Calculated properties

Calculations on a C dangling bond (backed by three Si) with added OH near the interface of Al2O3 on 4H-SiC(0001) (distance from interface 2 1.0 Å, within 4H-SiC, (000-1) C-face in contact with Al2O3) with DFT-HSE06 (remark: one site in one model; the site was built around H, so may be tight; a lower structure may be missing; includes a wider rearrangement of the stack; involves a charge that breaks a bond of the interface's own; its depth differs with its charge; not checked against measurements) yield a binding energy of OH at the defect relative to a free OH radical (positive if bound), same charge -1 before and after of 3.21 eV and a binding energy (positive if bound) relative to a free OH radical (Fermi level at mid-gap of 4H-SiC) of 4.41 eV. Calculations on a C dangling bond (backed by three Si, a C adatom over a second-layer C) with added OH near the interface of SiO2 on the polar faces of 4H-SiC (depth 0.4 Å from interface 1 into amorphous SiO2, 4H-SiC Si face (0001)) with HISS (remark: one site in one model; the site was built around H, so may be tight; a lower structure may be missing; its depth differs with its charge; not checked against measurements) yield a binding energy of OH at the defect relative to a free OH radical (positive if bound), same charge 0 before and after of 4.14 eV, a binding energy (positive if bound) relative to a free OH radical (Fermi level at mid-gap of 4H-SiC) of 3.14 eV and a binding energy (positive if bound) relative to a free OH radical (Fermi level at the CBM of 4H-SiC) of 4.14 eV.